MoW3O8F8 (Imm2) was studied in rev-vdW-DF2, where its mean atomic volume equals 13 Å3/atom.
tetragonal CaAgPb2 (P4/nmm) was studied in PBEsol, where its density of states N(E) averaged over approximately EF ± 0.4 eV equals 0.469 states/eV per atom.